MgAl₂SnO₆ (P-3m1) by GW (G0W0@HSE06) -> calculated smallest direct gap 3.050 eV, median energy of the optical transitions 13.98 eV